Computed values

InZr$_5$ [Cmmm], (010)-oriented surface, film thickness 13.6 Å by r2SCAN+D3(BJ) -> density of states within about 0.2 eV of the Fermi energy 1.399 states/eV per atom
PtRh$_4$ [I4/m], (100)-oriented surface, film thickness 9.0 Å by r2SCAN meta-GGA -> density of states within about 0.2 eV of the Fermi energy 1.499 states/eV per atom